{"formula": "zinc-blende GaAs", "sg": "F-43m", "case": "N–Se complex (N_As–Se_As), charge 0, spin 1/2, about Cs symmetry, nucleus: Se with 4 Ga at 2.53 to 2.70 Å, part of the defect, 2.7 Å from the atom with the most spin", "xc": "hybrid DFT (HSE06)", "remark": "this charge is never the stable one; the cell is far too small for this state; rough, as it's sensitive to the k-mesh; the isotropic part lacks core polarization; in a test radical the isotropic part was over 25% off the all-electron value", "smallest-magnitude principal value of the ⁷⁷Se hyperfine tensor [MHz]": 60.4, "selenium-77 hyperfine interaction tensor eigenvalue with the second-largest absolute value [MHz]": 63.6, "selenium-77 hyperfine interaction tensor eigenvalue with the largest absolute value [MHz]": 78.8}